DFT results

| Compound | Functional | Result |
|---|---|---|
| InGaP (25% In)/Al<sub>0.8125</sub>Ga<sub>0.1875</sub>As<sub>0.3125</sub>P<sub>0.6875</sub> heterojunction on a (001) AlAs<sub>0.6875</sub>P<sub>0.3125</sub> substrate | HSE06 + SOC | CBM of Al<sub>0.8125</sub>Ga<sub>0.1875</sub>As<sub>0.3125</sub>P<sub>0.6875</sub> relative to In<sub>0.25</sub>Ga<sub>0.75</sub>P -0.368 eV; VBM of In<sub>0.25</sub>Ga<sub>0.75</sub>P relative to Al<sub>0.8125</sub>Ga<sub>0.1875</sub>As<sub>0.3125</sub>P<sub>0.6875</sub> 0.275 eV; calculated band gap E<sub>g</sub> of In<sub>0.25</sub>Ga<sub>0.75</sub>P 2.051 eV; calculated band gap E<sub>g</sub> of Al<sub>0.8125</sub>Ga<sub>0.1875</sub>As<sub>0.3125</sub>P<sub>0.6875</sub> 1.958 eV |
| InP/In0.25Ga0.75P0.5Sb0.5 on InP(001) | HSE06 + SOC | CBM of In<sub>0.25</sub>Ga<sub>0.75</sub>P<sub>0.5</sub>Sb<sub>0.5</sub> relative to InP 0.287 eV; VBM of InP relative to In<sub>0.25</sub>Ga<sub>0.75</sub>P<sub>0.5</sub>Sb<sub>0.5</sub> -0.660 eV; calculated band gap E<sub>g</sub> of InP 1.384 eV; calculated band gap E<sub>g</sub> of In<sub>0.25</sub>Ga<sub>0.75</sub>P<sub>0.5</sub>Sb<sub>0.5</sub> 1.011 eV |